{"compound": "zinc-blende GeSi", "system": "Er dopant on a Ge site, ordered model, charge +1, Er relaxed off the site", "method": "DFT-r2SCAN", "remark": "sensitive to a small gap between the defect's levels", "Er self-force constant along the softest principal axis [eV/Å²]": 4.7, "intermediate principal on-site spring constant k_mid of erbium [eV/Å²]": 7.3, "on-site force constant of Er along the stiffest direction [eV/Å²]": 14.3}
{"compound": "amorphous Ga2O3", "system": "Ga atom (bonded to 4 O; 3.96 Å from the defect) at an O vacancy (charge +2; the missing O was bonded to 3 Ga; nearest metals Ga at 2.2 Å, Ga at 2.5 Å, Ga at 2.5 Å, Ga at 3.0 Å and Ga at 3.6 Å)", "method": "LAK on r²SCAN geometries", "remark": "such values missed their lab check; a learned potential made the glass; the sign means little, as η is near 1", "nuclear quadrupole coupling constant C_Q of ⁷¹Ga [MHz]": 18.7}
{"compound": "baddeleyite-type HfO2", "system": "Al substitutional on Hf adjacent to a Ti substitutional on Hf (Al_Hf–Ti_Hf), charge 0, spin 1/2, about C1 symmetry, nucleus: Ti with 7 O at 1.89 to 2.31 Å, part of the defect, 2.24 Å from the atom with the most spin", "method": "r²SCAN on HSE06 geometries", "remark": "not checked against measurements; a lower, rearranged state exists", "e²qQ/h of ⁴⁷Ti [MHz]": 41.6}
{"compound": "SiO2 on 4H-SiC(11-20)", "system": "O atom (bonded to 1 C at 1.42 Å and 1 Si at 1.68 Å with an angle of 116°; 1.4 Å from the defect's centre; 0.4 Å into the amorphous SiO2 from the interface) at a Si vacancy (charge +1; spin moment 1 μB; 0.7 Å into the 4H-SiC from the interface) in a stack", "method": "PBEsol ΔSCF on HSE06 geometries", "remark": "atoms' shifts narrowly missed their lab check; one small model of the interface; includes a wider rearrangement of the stack; atoms move off their sites", "initial-state contribution to the O 1s core-level shift relative to the mean line position inside defect-free amorphous SiO2 [eV]": 1.49, "O 1s binding energy shift arising from final-state effects, relative to the average line inside the amorphous SiO2 in the absence of the defect [eV]": -1.21}
{"compound": "interstitial-type O defect near the boundary of non-crystalline HfO2 on non-crystalline Al2O3", "system": "z = 5.8 Å into a-HfO2 (z = 0 at interface 1), bonding neighbors: q = +2, 3 Hf + 1 O, and q = -2, 4 Hf", "method": "TASK", "remark": "one site in one model; includes a wider rearrangement of the stack; the defect moves or rebonds away from this site; not converged with the cell's size; its depth differs with its charge; the same calculation in HSE06 missed its lab check", "U_eff (q = 0) [eV]": 0.46, "U_eff (q = -1) [eV]": -0.31}
{"compound": "HfSi2", "space_group": "Cmcm", "system": "free-standing (001) nanofilm (thickness 0.55 nm), 3 atomic layers thick, [1-10] transport direction, T = 300 K", "method": "PBEsol on rescaled r²SCAN geometries", "remark": "not checked against measurements", "ballistic conductance per unit width at E − EF = -0.2 eV [G₀/nm]": 3.79, "ballistic conductance per unit width at E − EF = -0.1 eV [G₀/nm]": 3.89, "ballistic conductance per unit width at E − EF = +0.1 eV [G₀/nm]": 4.14, "ballistic conductance per unit width at E − EF = +0.2 eV [G₀/nm]": 3.74}
{"compound": "BAs (F-43m) with O on 6.25% of the As sites (2.3×10²¹ cm⁻³)", "system": "periodic array of neutral dopants, at the undoped r2SCAN lattice, site symmetry mm2, no spin-orbit coupling", "method": "DFT-r2SCAN", "remark": "not checked against measurements; the conduction band edge is ill-defined", "change in energy on doping of the lowest minority-spin level arising from the splitting of the conduction band edge [eV]": -0.342, "minority-spin spectral weight of the lowest CBM sublevel [%]": 39, "shift due to doping of the second-lowest minority-spin level arising from the splitting of the conduction band minimum (CBM) [eV]": 0.414, "spectral weight of the 2nd-lowest sublevel of the split CB edge for minority spin [%]": 9, "doping-induced shift of the third-lowest level into which the conduction band edge splits, minority spin [eV]": 0.632, "spectral weight of the third-lowest level into which the conduction band edge splits, minority spin [%]": 41}
{"compound": "CC(O)CHC(O)O(ads) on Rh(100)", "method": "rev-vdW-DF2", "smallest bond length between C of the adsorbate and Rh of the surface [angstrom]": 2.03, "smallest bond length between O of the adsorbate and Rh of the surface [angstrom]": 2.08, "max. C-C bond length (adsorbate) [angstrom]": 1.51, "maximum C-O bond length within the adsorbate [angstrom]": 1.34, "d(C–H) in the adsorbate [angstrom]": 1.09}
{"compound": "bare TiN(100)", "system": "N atom (in C12H29N3Ta; bonded to 2 C and Ta, and to Ti of the surface) of the adsorbed product of the step Ta(NtBu)(NEt2)3 → Ta(NtBu)(NEt2)2* + NEt2*, coverage 0.86 per nm²", "method": "r²SCAN ΔSCF on r²SCAN+rVV10 geometries", "remark": "not checked against measurements; the product may have lower forms", "initial-state part of the N 1s shift (relative to N bonded to 2 C and Ta in gaseous Ta(NtBu)(NEt2)3, after adding the adsorbate-free surface's work function) [eV]": 0.93}
{"compound": "SiC", "space_group": "F-43m", "system": "N substituting for Si at the C core of the Lomer edge dislocation, Burgers vector 1/2⟨110⟩, line along ⟨110⟩, glide plane (001), core structure: 5/7 ring, one defect per 12.3 Å of line", "method": "DFT-r2SCAN", "remark": "the crystal between the cell's cores is strongly sheared", "shortest bond length of N at the dislocation core in the +1 charge state [angstrom]": 1.46, "Löwdin Q(N), core site, charge state +1 [e]": -0.05, "separation between the most favourable binding site and the centre of the dislocation core in charge state +1 [angstrom]": 2.1, "excess Voronoi volume, in the undecorated dislocation core, of the lowest-energy site for defect charge +1 [%]": -6.4}
{"compound": "amorphous InZnO_x (In/Zn = 1/2)", "system": "Zn atom (bonded to 4 O; 3.85 Å from the defect) at an O vacancy (charge 0; the missing O was bonded to 1 In and 3 Zn; nearest metals Zn at 1.6 Å, In at 1.6 Å, Zn at 2.2 Å, Zn at 2.8 Å and In at 3.3 Å)", "method": "DFT-r2SCAN", "remark": "such values missed their lab check; a learned potential made the glass; it may ionize in a larger cell", "⁶⁷Zn quadrupole coupling constant (C_Q) [MHz]": -20.4, "EFG tensor asymmetry": 0.19}
{"compound": "hydroxylated α-Al2O3 substrate, (0001) face, bridging OH site density 15.3 nm⁻²", "system": "reaction O-AlMe(OiPr)* + O3 → O-AlMe(OCMe2-OOOH)* (oxidant's insertion; following O-H* + AlMe2(OiPr) → O-AlMe(OiPr)* + CH4; the grafted Al is bonded to one O and one OH of the surface), 1.37 nm² slab cell", "method": "transition-state theory on RPBE//r²SCAN+rVV10", "remark": "not checked against measurements; a barrierless path may exist; a higher saddle may lie on the way; a lower path may exist; a spin crossing wasn't calculated; an electron probably moves on adsorption; its electronic state is in doubt; one determinant describes ozone poorly; the surface has already gained unpaired spins", "log10 of the rate coefficient in s⁻¹ for crossing the barrier out of the adsorbed state at 100 °C": 8.3, "log10 of the rate coefficient in s⁻¹ for crossing the barrier out of the adsorbed state at 200 °C": 9.2, "log10 of the rate coefficient in s⁻¹ for crossing the barrier out of the adsorbed state at 300 °C": 9.9, "log10 of the rate coefficient in s⁻¹ for crossing the barrier out of the adsorbed state at 400 °C": 10.3}
{"compound": "c-BN", "system": "S substitutional on N adjacent to a missing N atom (S_N–V_N), at the global minimum of its migration energy profile", "method": "DFT-PBEsol", "remark": "the pair may not be bound; not checked against measurements", "relaxation volume (charge state +2, electron reservoir at the VBM) [Å3]": 8.4, "relaxation volume ΔV_rel of the +2 charge state, Fermi energy at the conduction band edge [Å3]": 9.2}
{"compound": "RhAl", "space_group": "Pm-3m", "system": "Sn on Rh's site", "method": "DFT-r2SCAN", "q_Bader(Sn) [e]": -0.70, "local magnetic moment on Sn [μ_B]": 0, "Ω_rel [Å3]": 12.0, "minimum Sn-Al distance [angstrom]": 2.72, "minimum Sn-Rh distance [angstrom]": 2.96}
{"compound": "α-CaF2", "system": "La substitutional on Ca adjacent to a Na substitutional on Ca (La_Ca–Na_Ca), global-minimum configuration found for each charge state", "method": "DFT-r2SCAN", "remark": "not checked against measurements", "relaxation volume ΔV_rel of the 0 charge state [Å3]": 10.7, "biaxial strain coefficient of the defect formation energy ((001) plane, tensile positive), lowest value over all orientations, charge state 0 [meV/%]": -89, "upper bound over defect orientations of the formation energy change per unit tensile biaxial strain in the (001) plane, defect charge 0 [meV/%]": -80, "dE_f/dε for uniaxial stress ∥ [110] (ε > 0 in tension, q = 0, min. over orientations) [meV/%]": -24, "strain sensitivity of the defect formation energy under [110] uniaxial tensile stress, signed maximum over orientations (q = 0) [meV/%]": -18}
{"compound": "the aqueous cleavage of the Si-Si bond of SiH3-SiH3 (a cluster model of silicon) by water", "system": "no further explicit waters, etchant at 1 mol/L, direct path with no adduct", "method": "ωB97M-V/C-PCM//B3LYP-D4", "remark": "this method missed its lab check", "Gibbs energy of the transition state relative to the separated reactants (Si-O forming, Si-Si breaking and H transfer, 25 °C) [kJ/mol]": 177.0, "G_rel of the product complex (25 °C, reference: infinitely separated reactants) [kJ/mol]": -62.8}
{"compound": "amorphous CaMgSi2O6", "system": "one Ar atom, at one cell's lowest site, centred 2.84 Å from the nearest atom of the undisturbed glass, closest contact Ar to O 2.93 Å", "method": "r²SCAN+rVV10", "remark": "not checked against measurements; a learned potential made the glass", "solution energy (relative to the free gas, negative if bound) [eV]": -0.19, "ZPE term in the dissolution energy [eV]": 0.02}
{"compound": "reaction Ru(tmm)(CO)3* → Ru(CH2C(CH)CH2)(CO)3* + H* on Ru(10-15) precovered with 8.9 CO per nm²", "system": "1.69 nm² cell, tmm: trimethylenemethane", "method": "harmonic transition-state theory on RPBE//rev-vdW-DF2", "remark": "may be too fast, as any rise to the separated fragments isn't counted", "log10 of the reactive sticking probability at 300 °C, assuming no blocking by the layer": -31.2}
{"compound": "amorphous phase of In-Ga-Zn-O with 3:2:1 cation stoichiometry", "system": "O atom (bonded to 2 In, 1 Ga and 1 Zn; 2.72 Å from the defect) at interstitial H (charge -1; as H on metal; nearest metals In at 1.8 Å, In at 1.9 Å, Ga at 2.9 Å, Ga at 3.0 Å and Ga at 3.1 Å)", "method": "DFT-r2SCAN", "remark": "not checked against measurements; a learned potential made the glass; usually not the lowest form at this charge; includes a lasting rearrangement of the glass; without the cell's charged background, about 0.2 eV higher per unit of positive charge; with the core hole its sign may differ", "O 1s binding energy shift in the initial-state approximation, relative to the O mean in the pristine film [eV]": -0.01, "change in the atom's initial-state O 1s binding energy on introducing the defect [eV]": 0.03}
{"compound": "amorphous phase of In-Ga-Zn-O with 5:1:6 cation stoichiometry", "system": "Zn atom (bonded to 3 O and 1 H; to 4 O without the defect; 1.74 Å from the defect) at an O vacancy holding two H (charge 0; as two H on metals; the missing O was bonded to 4 Zn; nearest metals Zn at 1.9 Å, Zn at 1.9 Å, Zn at 1.9 Å, Zn at 2.2 Å and Ga at 3.5 Å)", "method": "DFT-r2SCAN", "remark": "not checked against measurements; a learned potential made the glass; with the core hole its sign may differ", "Zn 1s binding energy shift in the initial-state approximation, relative to the Zn mean in the pristine film [eV]": 0.87, "change in the atom's initial-state Zn 1s binding energy on introducing the defect [eV]": 0.81}
{"compound": "β-Si3N4(0001) (clean, reconstructed surface)", "system": "one impact of a neutral 25 eV H atom, perpendicular impact, aimed 1.78 Å laterally from a N atom 0.8 Å beneath the top and 0.46 Å from a Si atom 1.9 Å beneath the top, 0 K slab, at the instant of greatest force on the projectile", "method": "HSE06 on r²SCAN geometries", "remark": "not checked against measurements; one trajectory, not a mean", "potential energy change ΔE_pot from the resting slab and far-off projectile [eV]": 16.81}
{"compound": "binding of neutral C5H8O2 to [Zr(C5H7O2)(OH)3(H2O)] in water yielding [Zr(C5H7O2)2(OH)2] and 2 H2O", "system": "ligand, in any protonation state: acetylacetonate", "method": "PBE0-D3(BJ)/SMD//B3LYP-D4 with 12 explicit outer waters", "remark": "not checked against measurements, and ωB97M-V/SMD's mean absolute error on binding constants is 2.5 log units", "log Keq at 25 °C": 5.4}
{"compound": "Ge_i in Si-rich a-SiN:H with 13 at.% H", "system": "net charge 0, mean of per-cell minimum-energy sites", "method": "DD-PBE0 on r²SCAN geometries", "remark": "not checked against measurements; the glass is a bond-switching model", "solution energy (atomic Ge reference) [eV]": -2.64}
{"compound": "Ca/Zr co-substituted wurtzite AlN with cation-site fractions of 16.7% Ca and 16.7% Zr", "system": "(0001) film, equibiaxial strain +2%, one SQS realization (Al32Ca8Zr8N48), lowest unconstrained path found for polarization switching in 48 f.u.", "method": "DFT (LDA)", "remark": "not checked against measurements", "ferroelectric switching barrier [meV per formula unit]": 34.7}
{"compound": "amorphous InZnO_x (In/Zn = 5/1)", "system": "In atom (bonded to 4 O and 1 H; to 4 O without the defect; 2.01 Å from the defect) at interstitial H (charge -1; as H on metal; nearest metals Zn at 1.8 Å, In at 2.0 Å, In at 3.3 Å, In at 3.3 Å and In at 3.4 Å)", "method": "LAK on r²SCAN geometries", "remark": "such values missed their lab check, which had only other elements; a learned potential made the glass; usually not the lowest form at this charge", "quadrupole coupling constant C_Q of ¹¹⁵In [MHz]": -208}
{"compound": "bare GaAs(111)B-(2×2)", "system": "neutral Te atom on As's site, 1.66 nm² slab cell", "method": "r²SCAN+rVV10", "remark": "the dopant has lost some of that site's bonds", "mean length of the Te atom's bonds to the host (in the top atomic layer (a site that bears an adatom)) [Å]": 2.67}
{"compound": "reaction Al(N(CH3)2)* → Al* + N(CH3)2* on Al/Cu-terminated θ-CuAl2(101)", "method": "optB88-vdW//rev-vdW-DF2", "remark": "this method puts whole depositions too far uphill", "reaction energy with each species adsorbed separately [eV]": -0.01}
{"compound": "CHOH adsorbed on ethylbenzene-precovered Mo(321) (1.2 PhEt/nm²)", "system": "1.67 nm² cell, PhEt: ethylbenzene", "method": "r²SCAN+rVV10//rev-vdW-DF2", "remark": "the same calculation in rev-vdW-DF2 missed its lab check on clean surfaces", "formation energy referenced to gas-phase CH4, H2O and H2 [eV]": 0.95}
{"compound": "gaseous MoO2Cl(NMe2)", "system": "name: chloro(dimethylamido)dioxomolybdenum", "method": "G0W0@ωB97X-D3(BJ)//ωB97X-D3(BJ)", "remark": "not checked against measurements", "binding energy of the occupied level numbered 19 from the HOMO, degenerate sets counted once [eV]": 28.6}
{"compound": "α-cristobalite SiO2(101) with 4.9 single silanols per nm²", "system": "band of the bend of OH bonded to Si (mixed with the Si-O stretch of OH bonded to Si; motion of the slab's own bonds; 2 modes per cell) at the reacting site before the step O-H* + HfCp2Me2 → O-Hf(C5H5)2Me* + CH4, 1.6 nm² cell", "method": "DFT-PBEsol", "remark": "not checked against measurements; rough, from few k-points", "absolute IR intensity A per cell (E ∥ surface, both directions summed) [km/mol]": 230}
{"compound": "Si4O5N2 (amorphous)", "system": "reaction Si-O + HCl → Si-Cl + H-O of one molecule with one Si-O bond, scission of a representative 1.62 Å bond, with 3 O and 1 N around the attacked silicon and 2 Si subtending 124° at the leaving oxygen", "method": "r²SCAN+rVV10", "remark": "a learned potential made the glass", "calculated electronic gap of the cell at k = 0 before the gas molecule enters [eV]": 4.91, "calculated zone-center band gap of the supercell with the intact molecule next to the reaction site [eV]": 4.54}
{"compound": "bare GaP(110)", "system": "etch step (*P)2(*PH)GaF → the surface without it + GaF(g) (GaF leaving; once the site has reacted with 1 HF), 1.25 nm² cell", "method": "RPBE//r²SCAN+rVV10", "remark": "not checked against measurements; it's only for a move to another site", "energy of reaction to the adsorbed products, desorption energy not included [eV]": 1.43}